Computed values

Q: What does DFT (r2SCAN) give for B4NAs3 (Amm2, no. 38) (remark: without LO-TO splitting)?
A: The highest zone-center phonon frequency is 854 cm⁻¹.

Q: What does HISS+SOC give for Al5As3Sb2 (Imm2, no. 44)?
A: The theoretical smallest direct gap is 1.573 eV.